[PBEsol on rescaled r²SCAN geometries] ruthenium in P6_3/mmc, no. 194, decohesion at a (0001) layer of germanium atoms substituting for ruthenium, 1 Ge per 4 primitive in-plane unit cells (planar density 3.95 × 10¹⁴ cm⁻²), electrically neutral cell, fracture plane between layers initially 2.13 Å apart (remark: the same calculation in r2SCAN missed its lab check; may be of another magnetic state): change in relaxed work of separation per Ge atom (bulk-to-surface segregation energy, negative if embrittling) = -1.57 eV, relative change in relaxed work of separation with respect to the pure crystal = -16.4 %